DFT results

According to r2SCAN, a (10-10) thin film of Fe3Ga (thickness t ≈ 13 Å) has a N(E) within ~0.2 eV of E_F of 0.629 states/eV per atom, a spin polarization near E_F of -46.84 % and a largest single-site spin moment (m_max) of 2.930 Bohr magnetons.

According to r2SCAN, a (101) thin film of Mn2Co4Ga2C (~8 Å thick, indexed on the ordered crystal's axes, outermost Co replaced by Rh) has a N(E) within ~0.2 eV of E_F of 0.441 states/eV per atom, a spin polarization near E_F of -10.83 % and a largest single-site spin moment (m_max) of 3.488 Bohr magnetons.

At the rVV10 level, a 2D sheet of VSe2 in P-6m2, no. 187 (number of layers: 4) shows a N(E) within ~0.2 eV of E_F of 0.317 states/eV per atom, a spin polarization near E_F of -63.40 % and a largest single-site spin moment (m_max) of 0.957 Bohr magnetons.

At the HSE12s level, the (101) surface of ZrPd5In4 in P4/mmm (13.0 Å film) shows a N(E) within ~0.2 eV of E_F of 0.373 states/eV per atom.

According to mBEEF, a (10-10) thin film of Pt (thickness ≈ 10 Å, Ir substituted for the outermost Pt) (remark: doubtful) has a N(E) within ~0.2 eV of E_F of 1.288 states/eV per atom.

According to PBEsol, a (101) thin film of LaPdBi2 (≈8-Å-thick layer, indices in the ordered crystal's lattice basis) has a N(E) within ~0.2 eV of E_F of 0.704 states/eV per atom.

According to r2SCAN, ScV2 in I4/mmm, no. 139 has a N(E) within ~0.2 eV of E_F of 0.853 states/eV per atom and an average Fermi velocity of 3.010 10⁵ m/s.

At the r2SCAN+SOC level, the (001) surface of Ta5NbMo6 in Immm, no. 71 (20.3 Å thin film) shows a N(E) within ~0.2 eV of E_F of 0.708 states/eV per atom.

According to HSE06, RbKPt2O4 in Amm2, no. 38 has a N(E) within ~0.2 eV of E_F of 0.278 states/eV per atom.

At the TASK level, the (10-11) surface of hcp Ni in P63/mmc (5.6 Å film) shows a N(E) within ~0.2 eV of E_F of 1.533 states/eV per atom, a spin polarization near E_F of -83.43 % and a largest single-site spin moment (m_max) of 0.846 Bohr magnetons.

At the r2SCAN+rVV10 level, Co2AgAl in P-6m2, no. 187 shows a N(E) within ~0.2 eV of E_F of 0.532 states/eV per atom, an average Fermi velocity of 3.591 10⁵ m/s, a spin polarization near E_F of -29.88 % and a largest single-site spin moment (m_max) of 1.632 Bohr magnetons.

According to PBEsol, the (100) surface of Co3Pd in I4/mmm, no. 139 (7.2 Å thin film) has a N(E) within ~0.2 eV of E_F of 1.200 states/eV per atom, a spin polarization near E_F of -70.51 % and a largest single-site spin moment (m_max) of 1.949 Bohr magnetons.

According to r2SCAN, the (010) surface of Hf2ZrIrAu2Al3 in Amm2, no. 38 (17.5 Å thin film) has a N(E) within ~0.2 eV of E_F of 0.473 states/eV per atom.

According to r2SCAN+D3(BJ)-ATM+SOC, TaRh2Ga in P4/mmm, no. 123 has a N(E) within ~0.2 eV of E_F of 0.448 states/eV per atom and an average Fermi velocity of 6.365 10⁵ m/s.

At the vdW-DF-C09 level, the (001) surface of Ca8PN4 in F-43m (15.7 Å film) shows a N(E) within ~0.2 eV of E_F of 0.217 states/eV per atom.

At the LDA level, the (101) surface of SrMgZn in P4/nmm, no. 129 (7.9 Å thin film) shows a N(E) within ~0.2 eV of E_F of 0.778 states/eV per atom.

According to PBEsol, the (001) surface of LiVSi2O6 pyroxene (9.9 Å thin film) has a N(E) within ~0.2 eV of E_F of 0.280 states/eV per atom, a spin polarization near E_F of 100 % and a largest single-site spin moment (m_max) of 1.728 Bohr magnetons.

According to SOGGA, Hf2CuIn in I4/mmm has a N(E) within ~0.2 eV of E_F of 0.687 states/eV per atom.

At the PBEsol level, BaMoF6 in R-3, no. 148 shows a N(E) within ~0.2 eV of E_F of 0.981 states/eV per atom, a spin polarization near E_F of 100 %, a Voigt–Reuss–Hill shear modulus of 13.06 GPa, a modulus of elasticity (Hill average) of 33.77 GPa, a c11 of 45.21 GPa and a c12 of 9.85 GPa.

At the SOGGA level, MgLaSn in I4/mmm, no. 139 shows a N(E) within ~0.2 eV of E_F of 0.530 states/eV per atom.

At the r2SCAN level, the (001) surface of CaCo4Sn6 in I-42m, no. 121 (13.9 Å thin film) shows a N(E) within ~0.2 eV of E_F of 0.559 states/eV per atom.

At the HSEsol level, a (110) thin film of YAg2In (thickness ≈ 10 Å, Au substituted for the outermost Ag) shows a N(E) within ~0.2 eV of E_F of 0.361 states/eV per atom.

According to WC, the (0001) surface of Co3Al4 in R-3m, no. 166 (6.4 Å thin film) has a N(E) within ~0.2 eV of E_F of 0.659 states/eV per atom.

According to MS-PBEl, Mg2LaAu4Zn in R-3m, no. 166 has a N(E) within ~0.2 eV of E_F of 0.467 states/eV per atom.

According to r2SCAN+SOC, the (110) surface of La2AuGe in Fm-3m, no. 225 (10.5 Å thin film) has a N(E) within ~0.2 eV of E_F of 0.855 states/eV per atom.

At the PBEsol level, the (11-20) surface of Sc2SeS in R3m, no. 160 (7.3 Å thin film) shows a N(E) within ~0.2 eV of E_F of 0.655 states/eV per atom.

According to HSE06, TiTa2NbC4 in P4mm has a N(E) within ~0.2 eV of E_F of 0.285 states/eV per atom.

At the HSE06 level, the (10-11) surface of BaCu4P2 in R-3m, no. 166 (6.9 Å thin film) (remark: doubtful: the cells may differ in a second way, such as a distortion that only some of them made, so their differences needn't come from the stated change) shows a N(E) within ~0.2 eV of E_F of 0.195 states/eV per atom.

At the OFR2 level, SrYGa4 in I-4m2, no. 119 shows a N(E) within ~0.2 eV of E_F of 0.559 states/eV per atom.

At the r2SCAN+rVV10 level, HfTaSi in I4/mmm, no. 139 shows a N(E) within ~0.2 eV of E_F of 0.390 states/eV per atom.

According to AM05, the (001) surface of Ti3Ni2Si4 in C2/m, no. 12 (20.4 Å thin film) has a N(E) within ~0.2 eV of E_F of 0.543 states/eV per atom.

At the PBEsol level, the (001) surface of Hf2ZrCN2 in Immm, no. 71 (9.7 Å thin film) shows a N(E) within ~0.2 eV of E_F of 0.457 states/eV per atom.